formula & space group & case & experiment & theory & remark & result \\
\hline
Co3Si & P63/mmc & - & - & r2SCAN & - & density of states within about 0.2 eV of the Fermi level 0.906 states/eV per atom \\
LaW$_2$Si$_2$C & P4/mmm & - & - & rVV10 & - & volume 16.7 Å³/atom \\
indium(III) telluride (In$_2$Te$_3$) & F-43m & - & a = 18.49 Å (α, sphalerite); In2Te3 (cubic, F-43m): density = 5.75 g/cm³ (298 K) & r2SCAN+D3(BJ) & - & lattice constant a 18.64 Å; density 5.655 g/cm³; mean distance to the nearest neighbour 2.826 Å; shortest distance from In to another atom 2.737 Å \\
In$_4$CuO$_7$ & C2/m & - & - & PBEsol+DMFT & - & largest lasting moment of a d shell in the paramagnet 0.255 μB; largest instantaneous moment of a d shell 0.835 μB; mass enhancement of the quasiparticles 1.946 \\
FeIr4Si2 & R-3m & - & - & TPSS & - & formation energy -0.42 eV/atom \\
SrN6 & P21/m & - & - & OFR2 & - & volume 14.0 Å³/atom \\
A15 trivanadium silicide & Pm-3n & -1.5% uniaxial strain along [111] & - & vdW-DF2 & - & density of states within about 0.2 eV of the Fermi level 1.606 states/eV per atom; energy relative to the unstrained cell 1.202 meV/atom; uniaxial stress, positive in tension -2.142 GPa \\
SrCd$_2$As$_2$ & P-3m1 & - & - & MS2 & doubtful: it includes the strain energy of another functional's geometry & formation energy -0.64 eV/atom \\
B8 barium oxide & - & -2% biaxial strain in the (10-10) plane & - & PBEsol & - & energy relative to the unstrained cell 7.195 meV/atom; mean in-plane stress, positive in tension -2.804 GPa \\
Na$_3$Sr$_3$Sb$_2$Bi & P-62m & - & - & optB88-vdW & - & calculated smallest direct gap 0.745 eV \\
Ga2Al4N3P3 & Cm & -2% biaxial strain in the (100) plane & - & r2SCAN & - & energy relative to the unstrained cell 10.03 meV/atom; mean in-plane stress, positive in tension -5.361 GPa \\
ordered Mg$_{0.5}$Zn$_{0.5}$Se & Pmn2$_1$ & - & - & PET-MAD-S 1.6 (machine-learned potential) & - & volume 24.5 Å³/atom \\